Calculated properties

crystal, symmetry, method, result
AsORuSm, P4/nmm, r²SCAN, root-mean-square displacement of Sm along one axis at 298 K 0.073 Å; root-mean-square displacement of Ru along one axis at 298 K 0.073 Å; root-mean-square displacement of As along one axis at 298 K 0.074 Å; root-mean-square displacement of O along one axis at 298 K 0.078 Å
K6O5Pb2, P-1, r²SCAN, root-mean-square displacement of K along one axis at 298 K 0.143 Å; root-mean-square displacement of Pb along one axis at 298 K 0.116 Å; root-mean-square displacement of O along one axis at 298 K 0.131 Å
CrF8H2Na2, C2/m, r2SCAN+U, root-mean-square displacement of Na along one axis at 298 K 0.132 Å; root-mean-square displacement of Cr along one axis at 298 K 0.095 Å; root-mean-square displacement of H along one axis at 298 K 0.169 Å; root-mean-square displacement of F along one axis at 298 K 0.132 Å
Cd2OTe, I-42d, r²SCAN, root-mean-square displacement of Cd along one axis at 298 K 0.132 Å; root-mean-square displacement of O along one axis at 298 K 0.107 Å; root-mean-square displacement of Te along one axis at 298 K 0.123 Å
AgAuF6Ni, P-31c, r2SCAN+U, root-mean-square displacement of Ag along one axis at 298 K 0.116 Å; root-mean-square displacement of Ni along one axis at 298 K 0.113 Å; root-mean-square displacement of Au along one axis at 298 K 0.111 Å; root-mean-square displacement of F along one axis at 298 K 0.144 Å
lithium copper vanadate, Imma, r²SCAN, root-mean-square displacement of Li along one axis at 298 K 0.127 Å; root-mean-square displacement of Cu along one axis at 298 K 0.080 Å; root-mean-square displacement of V along one axis at 298 K 0.070 Å; root-mean-square displacement of O along one axis at 298 K 0.087 Å
B2 ErZn, -, r²SCAN, root-mean-square displacement of Er along one axis at 298 K 0.095 Å; root-mean-square displacement of Zn along one axis at 298 K 0.115 Å
AsGd2O8V, I-4m2, r²SCAN, root-mean-square displacement of Gd along one axis at 298 K 0.069 Å; root-mean-square displacement of V along one axis at 298 K 0.068 Å; root-mean-square displacement of As along one axis at 298 K 0.067 Å; root-mean-square displacement of O along one axis at 298 K 0.096 Å